[HISS] ordered W0.5Mo0.5Ru in Pmmm: atomic volume = 14 Å³/atom
[r²SCAN+D3(BJ)-ATM] Ag1 Cl1 S1 Sr1 in P4/nmm, -1.2% uniaxial strain along [001]: atomic volume = 23 Å³/atom
[LDA] Ba3InO in Pm-3m: atomic volume = 31 Å³/atom
[r2SCAN] SrHOBr in P63mc: atomic volume = 20 Å³/atom